Calculated properties

Compound & Space group & System & Theory & Remark & Surface energy [J/m²] \\
\hline
Cu2SiO3 & Cmc21 & (110) surface, 4.7 Å film & GAM & doubtful: it includes the strain energy of another functional's geometry & 0.40 \\
In₄GaP₄As & Imm2 & (100)-oriented surface, thickness t = 8.2 Å & LDA & doubtful: it includes the strain energy of another functional's geometry & 0.75 \\
Ti₅Zn₄Al & P4/mmm & (110)-oriented surface, thickness t = 5.9 Å & PBEsol & - & 1.93 \\
Cd3HgTe4 & P3m1 & (11-20) surface, 11.5 Å film & LDA & doubtful: it includes the strain energy of another functional's geometry & 0.29 \\